Computed values

Crystal  Space group  Case  Functional  Remark  Result  expt.
YAuTe2  R-3m  -  PET-OMAD-S (machine-learned potential)  -  cell volume per atom 36 Å³ per atom  -
Ge3Si3C2  R3m  -  HSE06  -  formation energy from the elements 0.5 eV per atom  -
AuBGeO4  I-4  -  HSE06  -  cell volume per atom 12 Å³ per atom  -
SiO2  Pna21  -  HSE06  -  crystal density 2.173 g cm⁻³; nearest-neighbor distance averaged over all atoms 1.609 Å; unit-cell parameter a 5.112 Å; unit-cell parameter b 7.096 Å; unit-cell parameter c 5.063 Å; average Si-site bond length (4 nearest neighbors) 1.610 Å  SiO2 (crystalline silica): density 2.66 g/cm³
orthorhombic ordered In0.5Al0.5P0.5As0.5  Pmm2  under biaxial strain of -2.4% in the (010) plane  LDA  -  E_strain 12.46 meV atom⁻¹; average in-plane stress (σxx + σyy)/2 (tensile > 0) -3.474 GPa  -
rhombohedral Na2IrNi  R3m  -  HSE06+D3(BJ)  -  cell volume per atom 17 Å³ per atom  -
orthorhombic TiGe  Immm  -  r2SCAN  -  density of states N(E) averaged over approximately EF ± 0.2 eV 0.605 states/eV per atom  -
cubic MgYPdAg  F-43m  -  TM  -  density of states N(E) averaged over approximately EF ± 0.2 eV 0.658 states/eV per atom; average band velocity magnitude at EF 5.930 10⁵ m/s  -
SrCd2F6  P-31m  -  r2SCAN  without LO-TO splitting  highest phonon wavenumber at q = 0 (without LO–TO splitting) 412 cm-1  -
trigonal Ba2SrAl2MoO9  P-3m1  -  r²SCAN+D3(BJ)-ATM  -  formation energy from the elements -3.0 eV per atom  -
tetragonal CaCrMnP2  I-4m2  under biaxial strain of +3% in the (100) plane  PBEsol  -  calculated bandgap energy 0.0 eV  -
monoclinic ordered AgScS1.5Se0.5  C2  under biaxial strain of -1% in the (001) plane  r2SCAN  -  minimum optical phonon frequency ω_min at the Γ point (imaginary modes negative) 23.08 cm-1; one-third of the trace of the high-frequency dielectric tensor 6.063; long-wavelength refractive index n∞ averaged over polarisation directions 2.462  -
tetragonal Mn4RhAu3  I4/mmm  -  AM05  not the ground state; doubtful: it includes the strain energy of another functional's geometry  formation energy from the elements 0.1 eV per atom  -
trigonal GeSb4Se7  P-3m1  sheared by +1.5% between the [1-100] and [0001] axes  optPBE-vdW  -  E_strain 0.366 meV atom⁻¹; shear stress 0.286 GPa  -
CsBrF2  R-3m  -1.5% biaxial strain in the (0001) plane  MACE-MPA-0 (machine-learned potential)  -  E_strain 0.561 meV atom⁻¹; average in-plane stress (σxx + σyy)/2 (tensile > 0) -0.267 GPa  -
rhombohedral Sr2Al3Sn  R-3m  -  PBEsol  -  minimum optical phonon frequency ω_min at the Γ point (imaginary modes negative) 97.99 cm-1; basal-plane resistivity due to electron-phonon scattering at room temperature 27.14 μΩ·cm; 300 K lattice-scattering resistivity along c 24.62 μΩ·cm; EPC constant λ 0.512; electron mean free path (EMFP) at room temperature 6.962 nm  -